Calculations on O at the (10-11)[1-210] symmetric tilt grain boundary in hcp Ru (one solute atom per 0.66 nm²) with DFT (PBEsol) (remark: only its sign in r2SCAN was checked against measurements) yield a change in ideal work of separation per segregant atom, Rice-Wang thermodynamic model, segregant remaining at its as-fractured site (negative if embrittling) of -3.33 eV. Calculations on tin at the Σ5 (001) twist grain boundary in body-centered cubic molybdenum (Γ = 1/0.99 atoms/nm²) with r2SCAN meta-GGA (remark: only its sign was checked against measurements) yield a change in ideal work of separation per segregant atom, Rice-Wang thermodynamic model, segregant remaining at its as-fractured site (negative if embrittling) of -1.44 eV and a segregation-induced change in ideal work of fracture per unit area, solute staying at its as-cleaved site of -0.23 J/m².